crystal & symmetry & system & method & result \\
\hline
Pb3ZrTi2O9 & Cm & - & r2SCAN & ε_∞ 5.96; ε_ion 102; real part of the refractive index 2.44; birefringence δ 0.073; electronic zero-frequency reflectivity R(0) 0.175; high-frequency polarizability α_∞ 30.1 Å³ per formula unit \\
betaII-lithium orthovanadate & - & - & r2SCAN & P_s 89.3 μC cm⁻²; upper bound on the polarization switching barrier 77.7 meV atom⁻¹; upper limit on the depth of the polar energy well 77.7 meV atom⁻¹; upper bound on the theoretical polarization switching field 32.4 MV/cm; energy of the nonpolar reference structure relative to the polar phase 77.7 meV atom⁻¹ \\
NiRuSbO6 & P-31c & - & r²SCAN+U & Ni RMS displacement per axis at 298 K 0.071 angstrom; Ru RMS displacement per axis at 298 K 0.057 angstrom; Sb RMS displacement per axis at 298 K 0.060 angstrom; O RMS displacement per axis at 298 K 0.072 angstrom \\
ZrTeO5 & C2/c & - & r2SCAN & frequency of the highest phonon mode 968 cm⁻¹; highest longitudinal-optic mode frequency at the Brillouin zone centre 967 cm⁻¹; centroid of the phonon DOS 397 cm⁻¹; Debye temperature from the mean phonon frequency 762 K; max. phononic bandgap width 43 cm⁻¹; energy of zero-point lattice vibrations 73.9 meV atom⁻¹ \\
NH4BeF3 (ammonium trifluoroberyllate) & P21/c & - & r²SCAN+rVV10 & E above hull 0.0 meV atom⁻¹; cohesion energy 4.14 eV per atom; density 1.76 g/cm³ \\
RbGaPH & P3m1 & - & r2SCAN & average phonon frequency of the Rb atoms 74 cm⁻¹; average phonon frequency of the Ga atoms 164 cm⁻¹; average phonon frequency of the P atoms 264 cm⁻¹; average phonon frequency of the H atoms 1045 cm⁻¹ \\
RbLiS & P4/nmm & - & r2SCAN & Rb RMS displacement per axis at 298 K 0.135 angstrom; Li RMS displacement per axis at 298 K 0.138 angstrom; S RMS displacement per axis at 298 K 0.113 angstrom \\
Ge2SiS6 & Ibam & hole carriers & HSE06+SOC & Seebeck coefficient at 300 K and a carrier concentration of 1e+18 cm⁻³ 576 uV/K; Seebeck coefficient at 300 K and a carrier concentration of 1e+19 cm⁻³ 379 uV/K; Seebeck coefficient at 300 K and a carrier concentration of 1e+20 cm⁻³ 191 uV/K; Seebeck coefficient at 300 K and a carrier concentration of 1e+21 cm⁻³ 60 uV/K \\
SrSF & Cmce & hole carriers & HSE06+SOC & Seebeck coefficient at 300 K and a carrier concentration of 1e+18 cm⁻³ 547 uV/K; Seebeck coefficient at 300 K and a carrier concentration of 1e+19 cm⁻³ 349 uV/K; Seebeck coefficient at 300 K and a carrier concentration of 1e+20 cm⁻³ 154 uV/K; Seebeck coefficient at 300 K and a carrier concentration of 1e+21 cm⁻³ 23 uV/K \\
BaPdIrO6 & P312 & - & r2SCAN & u_rms of O along c at 298 K 0.107 angstrom; 298 K rms displacement ⟨u_⊥c²⟩^(1/2) of oxygen atoms 0.096 angstrom \\
BaMn(PO4)2 & C2/m & T = 300 K & r²SCAN+U & median group velocity of heat-carrying phonons along the direction of lowest thermal conductivity 2.3 km s⁻¹; median lifetime of heat-carrying phonons along the direction of lowest thermal conductivity 8.2 ps \\
MgMnB2O5 & P-1 & T = 300 K & r²SCAN+U & lattice thermal conductivity (k_L) 5.3 W m-1 K-1; κ_L (isotopically pure) 5.3 W m-1 K-1; κ_L at 100 nm grain size 3.9 W m-1 K-1; lattice contribution to the thermal diffusivity 2.0 mm²/s; volumetric heat capacity at constant volume 2.61 MJ/(m³ K); heat-capacity-weighted relative anharmonic linewidth (% of phonon frequency) 2.1 \\